1. Hg2 Pb1 Se1 Te2 [I4/mmm]: DFT (PBEsol) ΔHf -0.19 eV per atom
2. Ba1 Hf1 O8 Sb2 [C2/m]: r²SCAN0 calculated band gap 5.43 eV
3. Mo15 Ta1 [Pm-3m], biaxially strained by +0.5% in the (001) plane: hybrid DFT (HSE06) volume per atom 15.6 Å^3/atom
4. Ca2 Pb4 Pd1 Pt1 [Amm2]: PET-MAD-S 1.6 (machine-learned potential) (remark: doubtful: it relaxed to a cell whose proportions differ from the given one's by over 8%) G_VRH 14.72 GPa, Young's modulus (Voigt–Reuss–Hill average) 40.60 GPa, VRH Poisson's ratio 0.379, longitudinal sound velocity vl (polycrystalline) 2.761 km s⁻¹, shear sound speed (polycrystalline) 1.219 km s⁻¹, elastic-constant Debye temperature TD 139.4 K
5. Fe7 Sc2 [C2/m]: PBEsol+DMFT largest paramagnetic-state d-shell local moment at long times 1.457 Bohr magnetons, largest equal-time local magnetic moment of any d shell 2.207 Bohr magnetons, mass enhancement factor 2.874
6. Ba1 F1 Sc1 Sn1 [P4/nmm]: DFT (PBEsol) calculated minimum vertical band gap 0.336 eV
7. Y3GaSe4S2 [P1]: PBE0 calculated band gap 3.21 eV
8. Ca1 F6 Pb1 [R-3]: DSH calculated minimum vertical band gap 7.359 eV